Computed values

formula  space group  system  theory  E_f [eV]
tetragonal GaCu2Mn  P4/mmm  neutral Mn on the Cu site, 32-atom cell, from the pure elements  MACE-MPA-0 (machine-learned potential)  0.2
cubic GaZnCoRh  F-43m  neutral Ga on the Rh site, 32-atom cell, from the pure elements  PET-OMat-S (machine-learned potential)  1.6